Calculated properties

We ran DFT-r2SCAN on the (010) surface plane of BiNdSr2O6 (P21/c, #14) (O termination above O and SrO) and found that its surface energy is 1.11 J/m2.
We ran DFT-r2SCAN on the (111) surface of NaBa2OsO6 (Fm-3m) (ending in half a plane of Na over Ba) and found that its surface energy is 0.74 J/m2.
We ran r²SCAN+rVV10 on the (100) surface of BaSrMnSe3 (Pnma) (ending in Sr over Se, Ba, Se, Mn and Se) and found that its surface energy is 0.77 J/m2.
We ran DFT-r2SCAN on the (100) surface plane of beta-ZnB4O7 (O termination above B) and found that its surface energy is 0.92 J/m2.
We ran DFT-r2SCAN on the (001) surface of YRh2Si2 (I4/mmm) (ending in half a plane of Y over Si) and found that its surface energy is 1.75 J/m2.
When the (131) surface plane of PdNi2Fe3 (Cmmm, #65) (PdNi2Fe3 termination above PdNi2Fe3) is calculated with DFT-r2SCAN, the surface energy is 2.11 J/m2.
When the (100) surface plane of C6H8KN5O2 (C2/c, #15) (H termination above H and H) is calculated with r²SCAN+rVV10, the surface energy is 0.21 J/m2.
We ran DFT-r2SCAN on the (101) surface of Sc4GeSe3 (I4/mmm) (ending in half a plane of ScSe over ScSe and ScGe) and found that its surface energy is 0.89 J/m2.
We ran DFT-r2SCAN on the (10-10) surface plane of AlMgLa3S7 (P63, #173) (a half-occupied layer of Mg termination above S) and found that its surface energy is 0.83 J/m2.
We ran r²SCAN+U on the (001) surface plane of MnMgSi2O6 (C2/c, #15) (O termination above O and SiO) and found that its surface energy is 1.43 J/m2.
We ran DFT-r2SCAN on the (110) surface plane of FeMn2 (C2/c, #15) (Mn termination above Mn and Fe) and found that its surface energy is 2.10 J/m2.
We ran DFT-r2SCAN on the (100) surface plane of Al2PdRu (P4/mmm, #123) (a half-occupied layer of Al termination above RuPd) and found that its surface energy is 2.54 J/m2.
We ran r²SCAN+U on the (010) surface plane of NbCeO4 (C2/c, #15) (2 O termination above Ce) and found that its surface energy is 0.68 J/m2.
When the (11-1) surface plane of YAgC2O6 (C2/c, #15) (YCO2 termination above O) is calculated with DFT-r2SCAN, the surface energy is 0.74 J/m2.
When the (01-12) surface of Rb2Nb6VCl18 (R-3) (ending in Rb over Cl) is calculated with r²SCAN+U, the surface energy is 0.25 J/m2.
When the (10-11) surface of NiAs-type CuSn (P63/mmc) (ending in half a plane of Cu over Sn) is calculated with DFT-r2SCAN, the surface energy is 0.95 J/m2.